Calculated properties

GaCdCu2O4 (space group I-42m, #121)
functional: r2SCAN meta-GGA
volume: 11.3 Å³ per atom

HgCs2Se (space group Fm-3m, #225)
functional: r²SCAN+rVV10
volume: 38.4 Å³ per atom

HfPtSr2O6 (space group P21/c, #14), spin polarisation off
functional: r2SCAN meta-GGA
volume: 12.9 Å³ per atom

Ca3GeSe2S2 (space group Cm, #8)
functional: r²SCAN+rVV10
volume: 24.1 Å³ per atom

Y2LiKGe2S6 (space group P21/m, #11)
functional: r²SCAN+rVV10
volume: 23.7 Å³ per atom

Al2OsRu2Ti (space group P4/mmm, #123)
functional: r2SCAN meta-GGA
volume: 13.7 Å³ per atom

NbTaS6 (space group P-1, #2)
functional: r²SCAN+rVV10
volume: 19.1 Å³ per atom

Mo2WC3 (space group P4/mmm, #123)
functional: r2SCAN meta-GGA
volume: 12.3 Å³ per atom

Li2Si4O9 (space group C2/c, #15)
functional: r2SCAN meta-GGA
volume: 12.3 Å³ per atom

Pd11S2 (space group P-4m2)
functional: r2SCAN meta-GGA
volume: 16.0 Å³ per atom

Pd5Au4Sn (space group P4/m)
functional: r2SCAN meta-GGA
volume: 16.4 Å³ per atom

Cd2NH3F4 (space group R-3m, #166)
functional: r²SCAN+rVV10
volume: 10.9 Å³ per atom